A neutral interstitial hydrogen atom in rock-salt indium(III) nitride (32-atom cell, N-rich) was studied in PBE (remark: doubtful: it includes the strain energy of another functional's geometry), where its formation enthalpy equals 1.47 eV.
Within LAK, a neutral Li interstitial in Ga4Se3S [P3m1] (32-atom cell, from the pure elements) (remark: doubtful: it includes the strain energy of another functional's geometry) is found to have a formation enthalpy of 0.33 eV.